First-principles data

1. ordered Mg₀.₅Zn₀.₅GeAs₁.₅P₀.₅ in P1, No. 1, light: sun, lifetime: 1, gap: HSE06, bands: semilocal: AMSET (on r2SCAN's bands) mobility of electrons in the cell 1316.0 cm²/(V s), mobility of holes in the cell 392.4 cm²/(V s)
2. ordered ZnSe₀.₈₇₅S₀.₁₂₅ in P4̄2m, No. 111: AMSET (on r2SCAN's bands) mobility of electrons in the cell 461.4 cm²/(V s), mobility of holes in the cell 37.3 cm²/(V s)
3. KMg₂SbTe in Pnma, No. 62, light: 638, lifetime: 1, gap: HSE06, bands: semilocal: AMSET (on r2SCAN's bands) mobility of electrons in the cell 38.4 cm²/(V s), mobility of holes in the cell 18.4 cm²/(V s)
4. PRhS in Pca2₁, No. 29, light: 405, lifetime: 1, gap: HSE06, bands: semilocal: AMSET (on r2SCAN's bands) mobility of electrons in the cell 351.5 cm²/(V s), mobility of holes in the cell 315.3 cm²/(V s)
5. AsInTe₃Zn₃ in Pmm2, No. 25, light: sun, lifetime: 1, gap: HSE06, bands: semilocal: AMSET (on r2SCAN's bands) mobility of electrons in the cell 1055.2 cm²/(V s), mobility of holes in the cell 96.1 cm²/(V s)
6. trigonal tellurium: AMSET (on r2SCAN's bands) mobility of electrons in the cell 2676.7 cm²/(V s), mobility of holes in the cell 1163.1 cm²/(V s)
7. ordered LiIn₀.₅Al₀.₅Te₂ in I4̄, No. 82, light: 450, lifetime: 1, gap: G0W0, bands: semilocal: AMSET (on r2SCAN's bands) mobility of electrons in the cell 46.3 cm²/(V s), mobility of holes in the cell 32.0 cm²/(V s)
8. Al₄As₁₁Ga₇ in R3m, No. 160: AMSET (on r2SCAN's bands) mobility of electrons in the cell 3811.8 cm²/(V s), mobility of holes in the cell 225.0 cm²/(V s)
9. AsOYZn in P4/nmm, No. 129, light: lamp, lifetime: 1, gap: HSE06, bands: semilocal: AMSET (on r2SCAN's bands) mobility of electrons in the cell 15.3 cm²/(V s), mobility of holes in the cell 33.1 cm²/(V s)
10. Ca2MgCdAs2I2 in P3m1, light: 450, lifetime: 1, gap: HSE06, bands: semilocal: AMSET (on r2SCAN's bands) mobility of electrons in the cell 143.8 cm²/(V s), mobility of holes in the cell 42.6 cm²/(V s)
11. LiInTe2 in Pna21, light: 520, lifetime: 1, gap: HSE06, bands: semilocal: AMSET (on r2SCAN's bands) mobility of electrons in the cell 54.9 cm²/(V s), mobility of holes in the cell 25.5 cm²/(V s)
12. GePbS₈Sn₆ in R3, No. 146, light: lamp, lifetime: 1, gap: HSE06, bands: semilocal: AMSET (on r2SCAN's bands) mobility of electrons in the cell 40.2 cm²/(V s), mobility of holes in the cell 53.5 cm²/(V s)